DFT results

We ran DFT (r2SCAN) on ScPd$_2$Sb (scandium palladium antimonide) in I4/mmm, tetragonal and found that its density of states at the Fermi level is 0.19 per eV per atom.
We ran DFT (r2SCAN) on the Y-Fe-Al compound YFeAl$_3$ in Pnma, orthorhombic and found that its density of states at the Fermi level is 0.37 per eV per atom.
When Sc$_3$Co$_6$Si$_2$ (scandium cobalt silicide) in Im-3m, cubic is calculated with DFT (r2SCAN), the density of states at the Fermi level is 0.57 per eV per atom.
When the Mn-Ni-Pt compound Mn$_3$NiPt$_4$ in I4/mmm, tetragonal is calculated with DFT (r2SCAN), the density of states at the Fermi level is 0.40 per eV per atom.
When the Y-Ru-Pt compound Y$_3$Ru$_2$Pt in P4/mmm, tetragonal is calculated with DFT (r2SCAN), the density of states at the Fermi level is 0.37 per eV per atom.
We ran DFT (r2SCAN) on LaNiRhSi$_2$ (lanthanum nickel rhodium silicide) in I-4m2, tetragonal and found that its density of states at the Fermi level is 0.55 per eV per atom.
We ran DFT (r2SCAN) on Sm2InGe2 in P4/mbm and found that its density of states at the Fermi level is 0.42 per eV per atom.
When SrCu$_2$Sb$_2$ (strontium copper antimonide) in C2/m, monoclinic is calculated with DFT (r2SCAN), the density of states at the Fermi level is 0.15 per eV per atom.
When the Cr-Ni-Pt compound CrNi$_3$Pt$_{12}$ in P4/mmm, tetragonal is calculated with DFT (r2SCAN), the density of states at the Fermi level is 1.29 per eV per atom.
When the Mg-Au compound Mg$_5$Au$_4$ in P6$_3$/mcm, hexagonal is calculated with DFT (r2SCAN), the density of states at the Fermi level is 0.26 per eV per atom.
We ran DFT (r2SCAN) on Mg$_3$ZnAl$_3$Ge$_2$ (magnesium zinc aluminum germanide) in P-62m, hexagonal and found that its density of states at the Fermi level is 0.23 per eV per atom.
We ran DFT (r2SCAN) on Hf3Zr3GeSb2 in P-62m and found that its density of states at the Fermi level is 0.33 per eV per atom.
We ran DFT (r2SCAN) on MgPd$_6$Sb$_2$ (magnesium palladium antimonide) in P-62m, hexagonal and found that its density of states at the Fermi level is 0.35 per eV per atom.
We ran DFT (r2SCAN) on the Y-Sc-Mg compound YSc$_2$Mg$_2$ in Cmcm, orthorhombic and found that its density of states at the Fermi level is 0.98 per eV per atom.
We ran DFT (r2SCAN) on A15 Fe in Pm-3n and found that its density of states at the Fermi level is 0.85 per eV per atom.
We ran r²SCAN+rVV10 on Sc4Te5S in C2/m and found that its density of states at the Fermi level is 0.19 per eV per atom.